First-principles data

| crystal | system | theory | remark | indium-fluorine distance in the transition-state geometry, for the bond that forms [Å] | F···F separation in the transition state, a bond that is broken [Å] | lower bound on the imaginary-mode wavenumber of the transition state [cm⁻¹] |
|---|---|---|---|---|---|---|
| bare InAs(110) | etch step *InF + F2(g) → *InF-F + F (on 1 As), where F is shared with In (F2 splitting its F-F bond; once the site has reacted with 1 F2), 1.57 nm² cell | r²SCAN+rVV10 | the saddle covers only a later part of the step | 2.90 | 3.91 | 70 |